ZrC in Fm-3m, Cd migration by the vacancy mechanism, on C's site, paired with a vacancy of C; r2SCAN (remark: not checked against measurements); solute–vacancy binding energy (positive = attractive) 0.13 eV
Ti5Si3 in P63/mcm, Nb migration by the vacancy mechanism, on Ti's site, paired with a vacancy of Ti; PBEsol on r2SCAN geometries (remark: not checked against measurements); solute–vacancy binding energy (positive = attractive) 0.03 eV
OsAl in Pm-3m, vacancy-assisted Mn migration, on the Al sublattice, in a pair with one Al vacancy; optB86b-vdW on r2SCAN geometries (remark: not checked against measurements; in the lowest pair an atom of Os has filled the Al vacancy and left its own site empty); solute–vacancy binding energy (positive = attractive) 0.01 eV
NbN in P-6m2, vacancy-assisted Ge migration, on the Nb sublattice, in a pair with one Nb vacancy; PBEsol on r2SCAN geometries (remark: not checked against measurements); solute–vacancy binding energy (positive = attractive) 0.11 eV